Calculated properties

## hexagonal ZnPbS₂ (P6̄m2)
LDA results
harmonic mean of the directional hole effective masses: 1.133 m_e

## trigonal Sn₃Si₇C₂ (P3m1), under 6 GPa pressure
PBE results
volume: 20.1 Å3/atom